Computed values

Calculations on trigonal Bi<sub>3</sub>NiCo<sub>2</sub>La<sub>9</sub> in P-3m1 with N12 (remark: doubtful: it includes the strain energy of another functional's geometry) yield an enthalpy of mixing ΔH<sub>mix</sub> from the Pm-3m end members La<sub>3</sub>CoBi and La<sub>3</sub>NiBi of -0.983 meV per atom.
Calculations on a neutral As vacancy in UAs in Pm-3m (32-atom cell) with DFT (r2SCAN) yield a D(E) averaged from about 0.4 eV below to about 0.4 eV above E<sub>F</sub> of 1.078 states/eV per atom, a near-E<sub>F</sub> spin polarization of 90.96 %, a net spin magnetisation per cell of 50.7 μ_B and a largest on-site spin moment of 2.717 μ_B.
With hybrid DFT (HSE06), we obtain for the point defect Hf<sub>Zr</sub> in cubic AgPtZrMg in F-43m (1 in every 8 substituted) (remark: doubtful: it includes the strain energy of another functional's geometry) an energy of substitution of 0.1 eV.
Calculations on a (10-10) slab of rhombohedral Al<sub>2</sub>W<sub>3</sub>Ti<sub>3</sub> in R32 (6.1 Å thick layer) with hybrid DFT (HSE06) yield a WF of 4.0 eV.
Calculations on a (010) film of CrIrNi (about 8 Å thick (on the ordered crystal's own axes)) with hybrid DFT (HSE06) yield a calculated VBM–CBM gap of 0.0 eV.
Calculations on the point defect Ti<sub>Nb</sub> in cubic perovskite NbBaO<sub>3</sub> in Pm-3m (dopant: Ti, 12.5%) with r²SCAN+SOC yield a D(E) averaged from about 0.4 eV below to about 0.4 eV above E<sub>F</sub> of 0.270 states/eV per atom.
With DFT (r2SCAN), we obtain for Ta2TiO6 in P42/mnm a D(E) averaged from about 0.4 eV below to about 0.4 eV above E<sub>F</sub> of 0.396 states/eV per atom, a near-E<sub>F</sub> spin polarization of 44.03 % and a largest on-site spin moment of 0.942 μ_B.
Calculations on cubic Tl<sub>2</sub>GeF<sub>6</sub> (thallium hexafluorogermanate) in Fm-3m with hybrid DFT (HSE06) yield a calculated VBM–CBM gap of 6.0 eV.